Computed values

| Crystal | Symmetry | System | Method | Remark | Result |
|---|---|---|---|---|---|
| initially bare Cu(100), after adsorbing 11.8 Cl per nm² | - | 1.01 nm² cell | r2SCAN+rVV10 | a rebuilt layer, which a real surface needn't reach; from a provisional projection | ICOHP prior to modification, averaged over the intact Cu–Cu back bonds of a lifted surface Cu that ends up bound to 3 added Cl -1.09 eV; average ICOHP per intact back bond to Cu on the modified surface (raised surface Cu coordinated by 3 added Cl) -0.56 eV |
| short-circuited Mo(110)/Pca2_1-Hf0.5Zr0.5O2(001)/Mo(110) heterostructure | - | 8 cation planes thick, ordered alloy, bcc Mo strained to fit the film, abrupt single-domain model, polarization counted from cubic fluorite, polarized from bottom to top, with one O vacancy between cation planes 6 and 7 from the bottom, on a site that is fourfold in the bulk, one per 79 Å², neutral cell, planes counted from the interface that the polarization points away from | r2SCAN+rVV10 | not checked against measurements | Fermi-level density of states of cation layer 7 0.0078 per eV per cation; Fermi-level density of states of cation layer 8 0.16 per eV per cation |
| clean Pt(111) | - | ordered monolayer of the thiol C12H26S (R-SH → RS* + ½ H2, R = dodecyl) | BEEF-vdW on rev-vdW-DF2 geometries | this kind of calculation missed its lab check | coverage Γ of lowest E per molecule (tested at 3.75, 4.28 and 5) 3.75 molecules/nm² |
| Cu_Ni substitutional defect at the (011) twin boundary in MnP-type NiSi | - | solute on the most highly compressed Ni site, 0.66 nm² of boundary per solute atom | DFT-r2SCAN | not checked against measurements | segregation energy E_seg (zero: solute substituting in bulk NiSi, negative: bound) 0.00 eV |
| perovskite SrHfO3 with 6 Sr replaced by Ca in a supercell of 8 formula units | - | single SQS, zero stress, space group P21/m | HSE06 on r2SCAN+rVV10 geometries | not checked against measurements | theoretical bandgap energy 6.09 eV |
| CuAl2 | I4/mcm | W on Cu's site | optB86b-vdW on r2SCAN geometries | not checked against measurements | solution energy of W relative to bulk W and bulk Cu 1.67 eV |
| aqueous-phase scission of the indium–nitrogen bond in In(OH)2(H2O)-NH2 (a molecular model for InN) by HF | - | 3 added explicit waters, c(etchant) = 1 mol/L, via initial addition of the new group to the metal | ωB97M-V/SMD//B3LYP-D4 | this method missed its lab check; the metal has fewer neighbors than in many solids, so may react far more easily than its film; the metal may hold too few waters; ωB97M-V's barriers on metals are below measured ones | ΔG‡ component at 25 °C from the electronic energy in vacuum 37.2 kJ mol⁻¹; implicit-solvent correction to the activation free energy at 25 °C 12.7 kJ mol⁻¹; vibrational zero-point term in the activation Gibbs energy at T = 25 °C -2.0 kJ mol⁻¹; thermal correction to ΔH‡ at 25 °C (ZPE not included) -0.5 kJ mol⁻¹; entropic contribution (−TΔS‡) to the Gibbs free energy of activation at 25 °C 2.4 kJ mol⁻¹ |
| amorphous Ga-Zn mixed oxide with a molar Ga-to-Zn ratio of 2:1 | - | O atom (neighbours Ga at 1.81 Å (which has 4 O), Zn at 1.88 Å (4 O), Ga at 1.88 Å (3 O); 2.51 Å from the defect) at an O vacancy holding one H (charge 0; as H on metal; the missing O was bonded to 2 Ga and 2 Zn; nearest metals Ga at 1.9 Å, Zn at 2.1 Å, Ga at 2.1 Å, Zn at 3.2 Å and Ga at 3.2 Å) | DFT-r2SCAN | a learned potential made the glass; this form is never the stable one in HSE06 | spin-up minus spin-down s-electron count in the atomic PAW sphere 0.002 electrons; p-orbital spin population in the atom's PAW sphere 0.033 electrons |
| a free-standing (101) film of 5 cation layers cut from tetragonal (P42/nmc) Hf0.5Zr0.5O2 | - | indexed on a 3.6 × 3.6 × 5.2 Å cell, Hf and Zr in alternate planes, with 1 H2O taken up on each face per 45 Å² cell | r2SCAN+rVV10 | not checked against measurements; sensitive to the arrangement of H | ⟨d_M–O⟩ for μ_3-O at the lower-E_vac surface 2.16 Å; average Bader charge of O bonded to 3 cations at the surface with the lower vacuum level -1.33 e; ⟨d_M–O⟩ for μ_4-O at the lower-E_vac surface 2.19 Å; average Bader charge of O bonded to 4 cations at the surface with the lower vacuum level -1.34 e; average bond distance d_avg on the lower-vacuum-level face for OH coordinated by 1 cation 2.01 Å; mean q_Bader of OH bound to 1 cation (face with lower E_vac) -0.65 e |
| isolated Si⁰–Ru⁰ atom pair | - | zero of energy at infinitely separated atoms, lowest electronic state obtained | scalar-relativistic Hartree-Fock | not checked against measurements | pair potential V(r) at r = 1.1 Å 64.36 eV; pair potential V(r) at r = 1.2 Å 40.55 eV; pair potential V(r) at r = 1.3 Å 25.62 eV; pair potential V(r) at r = 1.4 Å 15.71 eV; pair potential V(r) at r = 1.5 Å 9.456 eV; pair potential V(r) at r = 1.6 Å 5.536 eV |
| the gas-phase reaction ScCl2(NH2) → ScCl2 + NH2 | - | - | a collision-limit estimate on CCSD(T)//PBE0-D3(BJ) | not checked against measurements | log10 of an upper bound on the high-pressure rate constant in s⁻¹ at 200 °C -29.6; log10 of an upper bound on the high-pressure rate constant in s⁻¹ at 300 °C -21.3; log10 of an upper bound on the high-pressure rate constant in s⁻¹ at 400 °C -15.5 |
| gaseous GaHI2 | - | name: hydridodiiodogallium | ωB97M-V without VV10//ωB97X-D3(BJ) | not checked against measurements | rotationally averaged electronic polarisability in the static limit 15.0 Å3 |
| non-crystalline Al2O3 with 7.2 surface OH groups per square nanometer | - | trimethylaluminium adsorbed on a full inhibitor layer of bis(dimethylamino)dimethylsilane (bound by SiMe2(NMe2)2 + H* → SiC4H12N* + C2H7N; 1.8 per nm²), cell footprint 1.11 nm² | transition-state theory on HSE06-D3(BJ)//r2SCAN+rVV10 | not checked against measurements; one patch of a glass that a learned potential made; the slab has a lower form; with estimated vibrations | activation energy of non-dissociative desorption at 250 °C (Arrhenius) 1.66 eV; decadic logarithm of the molecular desorption rate constant in s⁻¹ at 150 °C 0.1; decadic logarithm of the molecular desorption rate constant in s⁻¹ at 250 °C 3.9; decadic logarithm of the molecular desorption rate constant in s⁻¹ at 350 °C 6.4 |
| dissociation of adsorbed SiH2Cl into adsorbed SiHCl and H on Ru(0001) | - | - | harmonic transition-state theory on rev-vdW-DF2 | this method missed its lab check on barriers | lg(k_fwd/s⁻¹) at 200 °C 10.7; lg(k_fwd/s⁻¹) at 300 °C 11.1; lg(k_fwd/s⁻¹) at 400 °C 11.4; 300 °C reverse rate constant per site at unit coverages, log10(k/s⁻¹) 9.2 |
| porous carbon-doped oxide (SiCOH) with a methyl-to-silicon ratio of 2:3 (Si27C18O45H54 supercell) | - | reaction Si-CH3 + H2O → Si-OH + CH4 of one molecule with one Si-CH3 bond, at one 1.84 Å bond picked for a low product, with the attacked Si bonded to 3 O and 1 C, and the leaving C to 3 H and 1 Si at angles of 110°, 111° and 111° to the bond, with the molecule beside it, before it reacts | r2SCAN+rVV10 | the glass is a bond-switching model | interatomic distance from the attacked Si center to the leaving-group C 1.84 Å; distance of the molecule's oxygen atom from the attacked silicon atom 3.30 Å; distance between the attacking molecule's oxygen and the transferring hydrogen 0.97 Å; r(leaving C···transferred H) 3.40 Å |
| Al(N(CH3)2)Cp adsorbed on Al/Rh-terminated RhAl(110) | - | - | r2SCAN+rVV10//rev-vdW-DF2 | the same calculation in rev-vdW-DF2 missed its lab check | formation energy referenced to solid Al and gas-phase CH4, NH3 and H2 5.82 eV |